- Au-In-Bi compound Au₃InBi₂ (C2/m, monoclinic), Zn on the In site (Zn_In), 1 out of 6: optB88-vdW (remark: doubtful) N(E) within ~0.4 eV of EF 0.325 states/eV per atom